First-principles data

MoZr2Ge2 (P4/mbm, #127), (100)-plane biaxial strain: +3%, cell clamped out of plane; r2SCAN; strain-induced change in total energy 30.95 meV atom⁻¹; mean in-plane stress (negative in compression) 8.819 GPa
CdGeAs2 (cadmium germanium arsenide) (Amm2, #38); HSE06 (remark: doubtful: it includes the strain energy of another functional's geometry); E_form -0.04 eV atom⁻¹; vs measured: CdGeAs2 (I-42d): formation enthalpy = -64.8 kJ/mol, or -0.168 eV/atom
BaSrCaPbSe4 (P-1), P-1 order; HSE06; theoretical density 5.319 g cm⁻³; mean NN distance 3.068 Å; a 8.847 Å; unit cell dimension b 8.873 Å; c 11.69 Å
Bi2WO6 (BWO) (C2/m, #12); AK13; electron effective mass 2.74 m_0
SO2 (sulfur(IV) oxide) (Aea2, #41), 1 GPa; r2SCAN+D3(BJ); electron effective mass 2.10 m_0
MgGeP2 (I-42d), +1% biaxial strain in the (001) plane; r2SCAN; electron effective mass 0.36 m_0
C14H18Ag2Cl4N2 (C2/m, #12), +3% isotropic strain within the (001) plane; HISS; calculated band gap 1.85 eV
Mn4AuC2As (P-6m2); HSE06; magnetic moment 1.78 μ_B/atom
Ga2La (P6/mmm, #191), uniaxially strained by +1% along [1-100]; MS2; calculated band gap 0.00 eV; vs measured: unstrained Ga2La (P6/mmm): band gap = 0 eV (a metal, no gap)
Cs4HClBr2 (P2/m); vdW-DF-C09 (remark: doubtful); electron effective mass 1.15 m_0
La8P3NS3 (R-3m, #166), +2% isotropic strain within the (10-10) plane; PBEsol; volume per atom 26.9 A^3/atom
Ga2CuPt4La (R-3m, #166); vdW-DF2; E_form -0.69 eV atom⁻¹
Al2Sc2Li4Se3S5 (P1, #1); HSE06; calculated E_g^dir 3.850 eV
Al4Fe5Cr (P4/mmm, #123), uniaxially strained by +1.5% along [001]; PBEsol; a 2.798 Å; c 14.47 Å; theoretical density 6.438 g cm⁻³; mean NN distance 2.432 Å; shortest Al–neighbor distance in the first coordination shell 2.445 Å; maximum first-shell bond length around aluminum 2.890 Å
ZnAl4As4S (R3m); HSE06; a 3.994 Å; c 48.67 Å; theoretical density 3.742 g cm⁻³; mean NN distance 2.408 Å; shortest Zn–neighbor distance in the first coordination shell 2.418 Å; maximum first-shell bond length around zinc 2.455 Å
C4H5BrClN3 (P-1, #2), +3% isotropic strain within the (001) plane; r2SCAN+rVV10 (remark: doubtful); harmonic average of the effective mass of holes over crystal directions 1.902 m_0
YHBrI (P-3m1, #164); HSE06+D3(BJ); E_form -1.79 eV atom⁻¹
Hf2Co3NiSi4 (C222); HISS; calculated band gap 0.00 eV
PbIn2Zr5 (I4/mmm, #139); PET-OMat-S (machine-learned potential); isotropic shear modulus μ (Hill approximation) 39.12 GPa; VRH-averaged elastic modulus E 102.3 GPa; elastic constant C11 122.5 GPa; elastic constant C12 69.76 GPa; elastic constant C13 75.74 GPa; elastic constant C33 112.0 GPa
Co2NpGe2 (I4/mmm, #139); r2SCAN; volume per atom 15.8 A^3/atom
C18H4Cl4As4S4 (P-1, #2), 2 GPa; rVV10 (remark: without LO-TO splitting); highest-frequency Γ mode without LO–TO splitting 3127 cm^-1
In3P2Sb (I4/mmm, #139), 3 GPa; r2SCAN; volumetric strain -3.846 %
In3Rh4Sc (R-3m, #166); HISS; calculated band gap 0.00 eV
ZnCoSr2O2Se2 (P3m1, #156); PBEsol; magnetic moment 0.37 μ_B/atom